Co2SbTe2 (P63/mmc) | r²SCAN+rVV10 | mean Bader charge (Co): -0.05 e | mean Bader charge (Sb): 0.23 e | mean Bader charge (Te): -0.07 e